Computed values

Within r²SCAN, V(Ge)-mediated Zr(Ge) diffusion in GeO2 [P42/mnm] (rutile, q=-4) is found to have a migration energy along [1 1 0] of 3.17 eV, an energy of the highest saddle point for an impurity jump of 3.12 eV and an E_m (3D, upper bound) of 3.25 eV. Within r²SCAN, V(O)-mediated F(O) diffusion in Ga2O3 [C2/m] (β-phase, q=+1) is found to have a migration energy along [0 1 0] of 3.37 eV, an energy of the highest saddle point for an impurity jump of 3.25 eV, an upper bound on the migration barrier in the (2 0 1) plane of 3.84 eV and an E_m (3D, upper bound) of 3.94 eV. Ru migration by the interstitial mechanism in HfSiO4 [I41/amd] (zircon-type, charge +2) was studied in r²SCAN (remark: At the highest saddle the closed shell isn't the lowest electronic state; If the spin changes on the way, to 2 unpaired electrons, the barrier in r2SCAN could be as low as 1.84 eV; If the spin changes on the way, to 2 unpaired electrons, the barrier in HSE06 could be as low as 1.96 eV), where its migration energy along [0 0 1] equals 2.11 eV and its E_m (3D, upper bound) equals 4.03 eV. Within RPA+ on HSE06's orbitals, Fe migration by the interstitial mechanism in Si3N4 (β-phase, charge +1, unpaired electrons: 3) (remark: this method missed its lab check) is found to have a migration energy along the [0 0 1] direction of 0.54 eV.